Computed values

At the r2SCAN+rVV10 level, the (201) surface of PbTe3 [P4/mmm] (remark: perhaps lowered by a distortion) shows an E_surf of 0.36 J/m². According to r²SCAN, the (210) surface of NiCo2B [Pnma] has an E_surf of 2.73 J/m². According to r²SCAN, the (001) surface of AlTeI [Pbca] has an E_surf of 0.03 J/m². At the r²SCAN level, the (121) surface of GaInZnGeAs4 [I-4] shows an E_surf of 0.71 J/m². At the r2SCAN+rVV10 level, the (012) surface of Mg2NaK3Si2O8 [Pca21] shows an E_surf of 0.93 J/m². At the r²SCAN level, the (110) surface of Sn2Ca5Ge2Te3 [P4/mmm] shows an E_surf of 0.36 J/m². At the GGA-PBEsol level, the (210) surface of Ni12B3P [Pm] (no spin) shows an E_surf of 2.61 J/m². At the r²SCAN level, the (010) surface of PdCr [Cmcm] shows an E_surf of 1.57 J/m². According to r2SCAN+rVV10, the (010) surface of GeIrS [P21/c] has an E_surf of 1.73 J/m². At the r²SCAN level, the (100) surface of AlCuTe2 [P-4m2] shows an E_surf of 0.41 J/m². At the r²SCAN level, the (102) surface of Pt2Sc2GeTe [I-42d] (remark: may be polar) shows an E_surf of 1.30 J/m². According to r2SCAN+rVV10, the (0001) surface of Al2SbTe [P-3m1] has an E_surf of 0.11 J/m². At the r²SCAN level, the (210) surface of Be2Si9S20 [P-42m] shows an E_surf of 0.16 J/m². At the r²SCAN level, the (10-10) surface of ScW2C3 [P63/mmc] shows an E_surf of 2.77 J/m². At the r2SCAN+rVV10 level, the (110) surface of 3C-SiC shows an E_surf of 3.42 J/m². Experiment gives SiC (phase not stated) a mean surface energy of 2.8 J/m² (ceramic). At the r2SCAN+rVV10 level, the (101) surface of MgLiKSbP [P4/nmm] shows an E_surf of 0.56 J/m².